| formula | symmetry | theory | remark | highest zone-center phonon [cm⁻¹] |
|---|---|---|---|---|
| ordered GaAs0.8P0.2 | Imm2 | r2SCAN | without LO-TO splitting | 359 |
| VHfC | Pmn21 | PBEsol | without LO-TO splitting | 660 |